DFT results

At the MACE-MPA-0 (machine-learned potential) level, Pb substituting for Co in Co3Si in P63/mmc (1 in 18) shows a substitutional energy of 3.40 eV.
According to HSE, a S<sub>Se</sub> center (site 2 of 10) in a sheet of ordered Hf<sub>0.6</sub>Zr<sub>0.2</sub>Ti<sub>0.2</sub>Se<sub>2</sub> (1 in 20) (remark: doubtful: it includes the strain energy of another functional's geometry) has a substitutional energy of -0.32 eV.